{"compound": "cubic Mo3Ag", "space_group": "Pm-3n, no. 223", "method": "hybrid DFT (HSE06)", "electronic density of states near the Fermi level (within about 0.2 eV) [states/eV per atom]": 0.675}
{"compound": "rhombohedral TiMoC", "space_group": "R-3m, no. 166", "system": "fixed TiNbC cell", "method": "DFT (r2SCAN)", "average distance from each atom to its closest neighbor [Å]": 2.131, "⟨d_NN⟩ (Mo site, 3-fold coordination) [Å]": 2.149}
{"compound": "monoclinic Ag2HgGeS3Se", "space_group": "Cm, no. 8", "method": "DFT (r2SCAN)", "atomic volume [Å³ per atom]": 23.9}
{"compound": "rhombohedral CsScO2", "space_group": "R-3m, no. 166", "method": "hybrid DFT (HSE06)", "theoretical band gap [eV]": 3.60}